compound & symmetry & system & method & remark & calculated band gap [eV] \\
\hline
Cd$_{2}$Hg$_{2}$Se$_{3}$Te & Pm, monoclinic & (100)-plane biaxial strain: +1.5%, cell clamped out of plane & HSE & - & 0.3 \\
HgCdSTe & Pmm2, orthorhombic & +1.6% equibiaxial strain in (001) & HSE & - & 0.4 \\
Al$_{5}$Ru & P4/mmm, tetragonal & - & GGA-PBEsol & - & 0.0 \\
PbCaK$_{2}$O$_{4}$ & P2/m, monoclinic & - & DFT-LDA & - & 1.1 \\
CuAuSr$_{2}$As$_{2}$ & P$\bar{6}$m2, hexagonal & - & BLYP & - & 0.0 \\
MoYO$_{3}$ & Pnma, orthorhombic & [001] axis strained uniaxially by +1.2% & PBEsol+DMFT & not the ground state & 1.3 \\
BiSr$_{2}$SbO$_{6}$ & R$\bar{3}$, rhombohedral & at 4 gigapascals & GW (G0W0 from HSE06) & - & 4.0 \\
Ge$_{4}$AsP$_{3}$Se$_{4}$ & P1, triclinic & - & rVV10 & doubtful: the gap is so narrow that the bands may be crossed or inverted & 0.1 \\
HfBa$_{2}$Se$_{4}$ & I4/mmm, tetragonal & - & revM11 & - & 5.7 \\
AgBa$_{2}$As & Fm$\bar{3}$m, cubic & lattice fixed to that of Sr$_{2}$AgAs & HSE & - & 0.4 \\
In2NAs & P3m1 & +3% biaxial strain in the (10-10) plane & rSCAN & - & 0.0 \\
Cd6HgSe3Te4 & R3m & - & HSE & - & 0.7 \\